Compound  Space group  Method  G [GPa]  Young modulus [GPa]
KSmSe2  R-3m  r2SCAN+rVV10  26  65
SrNi2P4  Fddd  r²SCAN  56  144
tetragonal La₂Ir₄ZnGe₃  P4̄m2  r²SCAN  45  122
LaRuSi3  I4mm  PBEsol  67  171
monoclinic CuAlTeS  Cc  r2SCAN+rVV10  32  84
monoclinic Sc₃AsTe  P2₁/m  r2SCAN+rVV10  43  108
CaAg2  Imma  r²SCAN  17  47
cubic Ir₇In  Fm3̄m  r²SCAN  181  458
tetragonal MgCdZn₂O₄  I4̄2m  r2SCAN+rVV10  33  92
hexagonal Hf₄ZnN₂  P6₃/mmc  r²SCAN  97  245
Na2O  Fm-3m  r²SCAN  35  85
tetragonal Li₂PbSiO₄  I4̄2m  r²SCAN  22  60
orthorhombic MgCuZn  Imma  r²SCAN  60  148
orthorhombic Sc₃GeSe₂  Immm  r2SCAN+rVV10  59  144
Pd4Cu5Ge  P-1  r²SCAN  54  147
tetragonal NiRh₂  I4/mmm  r²SCAN  115  290
monoclinic AgGa₁₆Sn₇O₃₂  Cm  r²SCAN  28  73
AgCuZnSnTe4  I-4  r2SCAN+rVV10  19  51
rhombohedral Mg₂Zr₃TiC₂  R3m  r²SCAN  50  127
tetragonal ZrPdCu  I4mm  r2SCAN+rVV10  55  149
LiAg7  P4/mmm  r²SCAN  27  73
rhombohedral MgZr₃Co₈  R3m  r²SCAN  39  109
Sc3Bi2Se  Fddd  r2SCAN+rVV10  43  107
rhombohedral BaNiF₆  R3̄m  r2SCAN+U  26  67
monoclinic Y₃Te₄  C2/m  r2SCAN+rVV10  28  69
trigonal GeTe₂  P3̄m1  r2SCAN+rVV10  8  24
tetragonal Tb₅Zn₄In  P4/mmm  r²SCAN  37  93
tetragonal Ti₃Re₂Ag  P4/mmm  r2SCAN+rVV10  65  174
tetragonal TaW₄Mo₄  I4/mmm  r²SCAN  136  353
Ga4O2(BO4)(BO3)  Pmn21  r²SCAN  67  173
CuAu-ordered Ga₂AsP  P4̄m2  r2SCAN+rVV10  53  130
tetragonal Ta₃NbSe₂  P4mm  r2SCAN+rVV10  51  128